Simulation summary

Ti(0001) (clean surface), Mo atom (in C4MoO4; bonded to 4 C, and to 2 Ti of the surface) of reacted Mo(CO)6 (split into C4MoO4 (on Ti), C (on Ti), O (on Ti) and CO (on Ti)), surface coverage 0.84 nm⁻² by RPBE ΔSCF on r²SCAN+rVV10 geometries (remark: its lab check passed, but had no case like this; its calibration, in a metal, may not carry over; other products may be lower; less sure for a transition metal in a compound) => Mo 3d5/2 core-level binding energy (CLBE, Fermi-level reference, aligned to one measured peak) 227.81 eV